r2SCAN predicts that SrPt₂ZnIn (I4̄m2, tetragonal) has a lattice constant a of 4.272 Å and a lattice constant c of 11.72 Å.